First-principles data

According to r2SCAN meta-GGA, the (11$\bar{2}$1) facet of TaFeB (P$\bar{6}$2m, no. 189) (FeB termination above Ta) has an E$_{vac}$ − E$_F$ of 4.54 eV.

According to r2SCAN meta-GGA, the (111) facet of Cr$_3$IrN (Pm$\bar{3}$m, no. 221) (a half-occupied layer of N termination above Cr$_3$Ir) has an E$_{vac}$ − E$_F$ of 4.87 eV.

According to r2SCAN meta-GGA, the (20-1) surface of Ti11Se4 (C2/m) (ending in Ti over Se) has an E$_{vac}$ − E$_F$ of 3.53 eV.

At the r2SCAN meta-GGA level, the (0001) surface of BaSrPd2P2 (P-3m1) (ending in half a plane of Ba over PdP) shows an E$_{vac}$ − E$_F$ of 1.37 eV.

According to r2SCAN meta-GGA, the (101) facet of ZnCoPdO$_4$ (Imma, no. 74) (Co termination above Zn) has an E$_{vac}$ − E$_F$ of 2.89 eV.

At the r2SCAN meta-GGA level, the (10-11) surface of Hf2GaN (R-3m) (ending in half a plane of Ga over Hf) shows an E$_{vac}$ − E$_F$ of 3.96 eV.

At the r2SCAN meta-GGA level, the (010) surface of Sr3Au4Si4 (Immm) (ending in Sr3Au4Si4 over Sr3Au4Si4) shows an E$_{vac}$ − E$_F$ of 3.84 eV.

At the r2SCAN meta-GGA level, the (103) facet of SrMnRhGe$_2$ (I$\bar{4}$m2, no. 119) (Mn termination above Ge) shows an E$_{vac}$ − E$_F$ of 3.39 eV.

At the r2SCAN meta-GGA level, the (001) facet of Ti$_2$Cu (I4/mmm, no. 139) (Ti termination above Ti) shows an E$_{vac}$ − E$_F$ of 3.86 eV.

At the r2SCAN meta-GGA level, the (001) facet of UFeSi (Pnma, no. 62) (U termination above Si) shows an E$_{vac}$ − E$_F$ of 3.80 eV.

According to r2SCAN meta-GGA, the (11$\bar{2}$0) facet of Ti$_3$Fe$_2$Ga$_3$ (P$\bar{6}$2m, no. 189) (Ti termination above 2 Fe) has an E$_{vac}$ − E$_F$ of 4.21 eV.

At the r2SCAN meta-GGA level, the (110) facet of cubic Laves phase LaMg$_2$ (a half-occupied layer of Mg termination above LaMg) shows an E$_{vac}$ − E$_F$ of 3.47 eV.

At the r2SCAN meta-GGA level, the (0001) facet of AlB2-type HfB$_2$ (P6/mmm, no. 191) (Hf termination above 2 B) shows an E$_{vac}$ − E$_F$ of 4.73 eV. As measured, HfB2 (P6/mmm) has a work function of 3.83 eV.

According to r2SCAN meta-GGA, the (110) facet of Ba$_2$TiIrO$_6$ (Fm$\bar{3}$m, no. 225) (a half-occupied layer of O termination above Ba$_2$TiIrO$_2$) has an E$_{vac}$ − E$_F$ of 4.86 eV.

According to r2SCAN meta-GGA, the (001) facet of Sr$_2$Ru$_7$O$_{18}$ (P$\bar{1}$, no. 2) (O termination above Sr) has an E$_{vac}$ − E$_F$ of 4.86 eV.

According to r2SCAN meta-GGA, the (101) facet of CrFeCoGe (Imm2, no. 44) (a half-occupied layer of Fe termination above Ge) has an E$_{vac}$ − E$_F$ of 3.93 eV.